Crystal	Space group	Theory	Principal EFG component Vzz at the W site [×10²¹ V/m²]	Quadrupole asymmetry parameter for tungsten	Principal EFG component Vzz at the O site [×10²¹ V/m²]	Quadrupole asymmetry parameter for oxygen	Absolute value of the nuclear quadrupole coupling constant of oxygen [MHz]	Frequency of the uppermost O NQR line [MHz]
silver tantalum tungsten oxide (AgTaWO6)	P-31c	DFT-r2SCAN	1.20	0.00	2.02	0.22	1.25	0.371